Simulation summary

According to rev-vdW-DF2, NH3 on Rh(211) at an initial Cp coverage of 1.7 nm⁻² (1.78 nm² cell) (remark: the search may have missed a lower arrangement of the layer) has a nearest surface Rh distance from adsorbate N of 2.15 angstrom and a largest N-H bond length inside the adsorbate of 1.03 angstrom.